Within rev-vdW-DF2//PBE0-D3(BJ), the gas-phase reaction WO2F → WOF + O (remark: not checked against measurements) is found to have a molar enthalpy of reaction at 298 K of 746.5 kJ/mol.
the gas-phase reaction Ba(OtBu)2 → Ba(OH)(OtBu) + Me2C=CH2 was studied in CCSD(T)//PBE0-D3(BJ) (remark: not checked against measurements), where its reaction enthalpy change, ΔH$_{rxn}$ (298 K) equals 64.5 kJ/mol.